RPBE//r2SCAN+rVV10 run on clean amorphous Al2O3 surface, reaction Al* + WCl6(g) → [1 W in Al's place, with 3 Cl adsorbed]* + AlCl3(g) at a top Al atom (originally bonded to 3 O), simulation cell with a 1.11 nm² cross-section parallel to the surface (remark: not checked against measurements; one patch of a glass that a learned potential made) finished: reaction energy of the conversion = -2.26 eV
rev-vdW-DF2//r2SCAN+rVV10 run on bare bixbyite In2O3(111), reaction In* + WCl6(g) → [1 W in In's place, with 3 Cl adsorbed]* + InCl3(g) at a top In atom (originally bonded to 5 O), 1.78 nm² cell (remark: not checked against measurements) finished: reaction energy of the conversion = -5.07 eV
r2SCAN+rVV10 run on bare r-SnO2(110) (r = rutile), reaction Sn* + 2 BBr3(g) → [2 B in Sn's place, with 2 Br adsorbed]* + SnBr4(g) at a top Sn atom (originally bonded to 5 O), simulation cell with a 1.29 nm² cross-section parallel to the surface (remark: not checked against measurements; sensitive to the slab's thickness) finished: reaction energy of the conversion = -5.70 eV
r2SCAN+rVV10 run on clean (-111) facet of m-HfO2, reaction Hf* + TiF4(g) → [1 Ti in Hf's place]* + HfF4(g) at a top Hf atom (originally bonded to 6 O), simulation cell with a 1.31 nm² cross-section parallel to the surface (remark: not checked against measurements) finished: reaction energy of the conversion = 0.87 eV
RPBE//r2SCAN+rVV10 run on Ga2O3(010) (β phase, bare surface), reaction Ga* + MoF6(g) → [1 Mo in Ga's place, with 3 F adsorbed]* + GaF3(g) at a top Ga atom (originally bonded to 3 O), simulation cell with a 1.37 nm² cross-section parallel to the surface (remark: not checked against measurements; the surface is metastable, as it has a lower form) finished: reaction energy of the conversion = -3.38 eV
RPBE//r2SCAN+rVV10 run on ZnO(10-10) (wurtzite, P6_3mc, bare surface), reaction Zn* + Ga(CH3)3(g) → [1 Ga in Zn's place, with 1 CH3 adsorbed]* + Zn(CH3)2(g) at a top Zn atom (originally bonded to 3 O), simulation cell with a 1.34 nm² cross-section parallel to the surface (remark: not checked against measurements) finished: reaction energy of the conversion = -0.94 eV
ωB97M-V//r2SCAN+rVV10 run on bare NiO(100), reaction Ni* + BF3(g) → [1 B in Ni's place, with 1 F adsorbed]* + NiF2(g) at a top Ni atom (originally bonded to 5 O), 1.38 nm² cell (remark: not checked against measurements) finished: reaction energy of the conversion = 3.20 eV
r2SCAN+rVV10 run on bare anatase TiO2 (101) slab, reaction Ti* + NbF5(g) → [1 Nb in Ti's place, with 1 F adsorbed]* + TiF4(g) at a top Ti atom (originally bonded to 5 O), simulation cell with a 1.55 nm² cross-section parallel to the surface (remark: not checked against measurements) finished: reaction energy of the conversion = -0.77 eV
ωB97M-V//r2SCAN+rVV10 run on MgO (100) surface, no adsorbates, reaction Mg* + SiCl4(g) → [1 Si in Mg's place, with 2 Cl adsorbed]* + MgCl2(g) at a top Mg atom (originally bonded to 5 O), simulation cell with a 1.41 nm² cross-section parallel to the surface (remark: not checked against measurements) finished: reaction energy of the conversion = -0.52 eV
ωB97M-V//r2SCAN+rVV10 run on bare bixbyite Y2O3(111) surface, reaction Y* + SiCl4(g) → [1 Si in Y's place, with 1 Cl adsorbed]* + YCl3(g) at a top Y atom (originally bonded to 5 O), simulation cell with a 1.94 nm² cross-section parallel to the surface (remark: not checked against measurements) finished: reaction energy of the conversion = -2.05 eV